DFT results

When the Ni2 Y1 Zn4 (001) surface (space group P42/mnm) (10.1 Å slab) is calculated with DFT-LDA (remark: doubtful: it includes the strain energy of another functional's geometry), the surface energy is 1.68 J/m².
We ran r²SCAN on the Ba1 In1 Pt2 (10-10) surface (space group P63/mmc) (12.0 Å slab) and found that its surface energy is 1.22 J/m².
When the (010) surface of LaAuIn (space group Pnma) (9.6 Å film) is calculated with r²SCAN, the surface energy is 0.95 J/m².
We ran MACE-MPA-0 (machine-learned potential) on the Ag1 Ba1 Mg1 (001) surface (space group Pnma) (9.0 Å slab) and found that its surface energy is 0.41 J/m².
When the Cu2 Y3 Zn4 (001) surface (space group C2/m) (22.7 Å slab) is calculated with r²SCAN, the surface energy is 1.10 J/m².
We ran r²SCAN on the Ir1 Pt3 (111) surface (space group Pm-3m) (13.5 Å slab) and found that its surface energy is 1.87 J/m².
We ran HSE12 on the Fe5 Ga1 (100) surface (space group Cmmm) (3.9 Å slab) (remark: doubtful: it includes the strain energy of another functional's geometry) and found that its surface energy is 1.84 J/m².
We ran SevenNet-l3i5 (machine-learned potential) on the (001) surface of YZr5In6 (space group Immm) (13.4 Å film) and found that its surface energy is 1.06 J/m².
When the (100) surface of Ba2HfSe4 (space group I4/mmm) (5.1 Å film) is calculated with PET-OMAD-S (machine-learned potential), the surface energy is 0.31 J/m².
When the ordered MnP0.5As0.5 (100) surface (space group Pmn21) (9.7 Å slab) is calculated with GGA-PBEsol, the surface energy is 1.92 J/m².
When the (110) surface of MgPd5Ag4 (space group P4/mmm) (8.9 Å film) is calculated with HSE (remark: doubtful: it includes the strain energy of another functional's geometry), the surface energy is 1.07 J/m².
We ran HSEsol on the B1 Ni3 (100) surface (space group Cmcm) (5.4 Å slab) (remark: doubtful: it includes the strain energy of another functional's geometry) and found that its surface energy is 2.91 J/m².
We ran DFT-LDA on the Ca1 Mg1 Sb1 (100) surface (space group I4/mmm) (6.6 Å slab) (remark: doubtful: it includes the strain energy of another functional's geometry) and found that its surface energy is 1.03 J/m².
We ran GGA-PBEsol on the Al4 Au1 Ba2 Pt1 (010) surface (space group Amm2) (10.7 Å slab) and found that its surface energy is 1.13 J/m².
When the (101) surface of BaIn2Te4 (space group P4/nbm) (13.6 Å film) is calculated with r²SCAN, the surface energy is 0.42 J/m².
When the (0001) surface of TaRh3 (space group P63/mmc) (6.6 Å film) is calculated with GGA-PBEsol, the surface energy is 2.78 J/m².
When the Mg1 Rh2 W1 (110) surface (space group P4/mmm) (4.0 Å slab) is calculated with HISS (remark: doubtful: it includes the strain energy of another functional's geometry), the surface energy is 2.40 J/m².
We ran PET-OMat-S (machine-learned potential) on the (100) surface of TaW4Mo4 (space group I4/mmm) (18.9 Å film) and found that its surface energy is 3.51 J/m².
We ran BEEF-vdW on the In5 Ir2 (001) surface (space group C2/c) (3.8 Å slab) (remark: doubtful: it includes the strain energy of another functional's geometry) and found that its surface energy is 0.75 J/m².
When the Cu8 Ti1 (110) surface (space group I4/mmm) (10.9 Å slab) is calculated with GGA-PBEsol, the surface energy is 1.65 J/m².
We ran r²SCAN on the Ca1 Ga2 La2 Ni4 (010) surface (space group C2/m) (8.3 Å slab) and found that its surface energy is 1.25 J/m².
When the (110) surface of VO2 (space group Cmcm) (14.0 Å film) is calculated with r²SCAN, the surface energy is 1.15 J/m².
When the Fe1 Pd1 Te2 (11-20) surface (space group P-3m1) (8.0 Å slab) is calculated with r²SCAN, the surface energy is 0.35 J/m².
We ran optB88-vdW on the La1 Pd1 Sn2 (001) surface (space group Cmcm) (9.3 Å slab) (remark: doubtful: it includes the strain energy of another functional's geometry) and found that its surface energy is 0.76 J/m².
We ran r²SCAN on the Ba5 Ga1 Zn4 (110) surface (space group P4/mmm) (8.5 Å slab) and found that its surface energy is 0.49 J/m².
When the Ag1 Au4 Mn1 (101) surface (space group P4/mmm) (12.5 Å slab) is calculated with MACE-MPA-0 (machine-learned potential) (remark: not the ground state), the surface energy is 1.01 J/m².
When the Bi4 Rh1 (110) surface (space group P4/nbm) (13.3 Å slab) is calculated with HSE (remark: doubtful: it includes the strain energy of another functional's geometry), the surface energy is 0.46 J/m².
We ran r2SCAN+rVV10 on the Co1 Hf6 Pd2 (010) surface (space group Amm2) (13.7 Å slab) (remark: doubtful: it includes the strain energy of another functional's geometry) and found that its surface energy is 1.81 J/m².
When the ordered Mg0.4Cd0.4Hg0.2Te (100) surface (space group Imm2) (4.6 Å slab) is calculated with GGA-PBEsol, the surface energy is 0.25 J/m².
We ran PET-MAD-S 1.6 (machine-learned potential) on the Pt4 Rh1 Ta5 (101) surface (space group P4/mmm) (11.1 Å slab) and found that its surface energy is 2.83 J/m².
When the Ga1 Sc3 Zn2 (110) surface (space group P4/mmm) (9.3 Å slab) is calculated with HSE (remark: doubtful: it includes the strain energy of another functional's geometry), the surface energy is 1.43 J/m².
When the Au1 Cu1 Hf1 Zn1 (110) surface (space group F-43m) (4.5 Å slab) is calculated with DFT-LDA (remark: doubtful: it includes the strain energy of another functional's geometry), the surface energy is 2.04 J/m².